1. tetragonal MoMnCo2 [P4/mmm]: DFT-r2SCAN elastic constant C11 351 GPa, elastic constant C12 87.9 GPa, elastic constant C13 150 GPa, elastic constant C33 329 GPa, elastic constant C44 122 GPa, elastic constant C66 76.9 GPa
2. monoclinic C8H12N2O6 [P21/c]: r2SCAN+rVV10 energy offset between the first and second valence bands 0.00 eV
3. monoclinic Y6Ge2Te3Se [C2/m]: r2SCAN+rVV10 Fermi-level density of states g(EF) in the presence of SOC 0.33 per eV per atom
4. tetragonal Rb2CaP4O12 [I-4]: r2SCAN shifted to the HSE06 gap static index of refraction (electronic only) 1.56, high-frequency dielectric constant ε∞ 2.43, refractive index at 589 nm 1.57, zero-frequency electronic birefringence Δn(0) 0.011, birefringence at 589 nm 0.011, νd 82
5. tetragonal RbNa(SH)2 [I4/m]: DFT-HSE06 calculated Eg 4.4 eV
6. monoclinic Ag5Au6 [C2/m]: DFT-r2SCAN mean interband ε″ (800–2500 nm) 33
7. orthorhombic Te3Se [Cmmm]: r2SCAN+rVV10 cell volume per atom 29 Å³ per atom
8. ScIr2Sn2 [Pmmn]: DFT-r2SCAN interband contribution to ε2 at 0.5 eV 24, interband contribution to ε2 at 0.75 eV 25, interband contribution to ε2 at 1 eV 21, interband contribution to ε2 at 1.25 eV 21, interband contribution to ε2 at 1.5 eV 21, interband contribution to ε2 at 2 eV 17
9. Na2B29 [Imm2]: DFT-r2SCAN average Bader charge of Na 0.86 e, average Bader charge of B -0.06 e
10. PbSO4 [Pnma]: DFT-r2SCAN per-atom electron population of the occupied O(2p) states 4.9, normalized first moment of the occupied O 2p projected density of states about the VBM -2.84 eV
11. Ag2In3Ga9 [Immm]: DFT-r2SCAN bare plasma frequency ωpl 6.17 eV, r.m.s. Fermi speed 9.67 ×10⁵ m/s, ρ·λ 13.2 ×10⁻¹⁶ Ω m², minimum plasma frequency 5.38 eV, largest principal plasma frequency 7.02 eV, product of resistivity and electron mean free path along the most favourable axis 10.6 ×10⁻¹⁶ Ω m²
12. C7H6ClNO5 [P-1]: r2SCAN+rVV10 E_above_hull 365 meV per atom, cohesion energy 4.84 eV atom⁻¹, crystal density 1.79 g/cm^3
13. tetragonal SrNiPdGe2 [I-4m2]: DFT-r2SCAN principal component of the electric field gradient at the strontium site -2.01 ×10²¹ V/m², asymmetry parameter η of the Sr EFG tensor 0.00, magnitude of the Sr quadrupole coupling constant 14.8 MHz, maximum strontium nuclear quadrupole resonance (NQR) frequency 2.47 MHz, principal component of the electric field gradient at the nickel site -0.11 ×10²¹ V/m², asymmetry parameter η of the Ni EFG tensor 0.00
14. monoclinic Mg3Ir2Ga7 [C2/c]: DFT-r2SCAN Fermi-level density of states g(EF) in the presence of SOC 0.34 per eV per atom
15. tetragonal PbAu2S4 [I41/a]: DFT-HSE06 calculated Eg (direct) 0.99 eV, calculated Eg^SOC 0.70 eV, calculated minimum direct band gap with spin-orbit coupling 1.01 eV
16. tetragonal Ti2CrNiIr2Ga2 [P-4m2]: DFT-r2SCAN calculated Eg 0.0 eV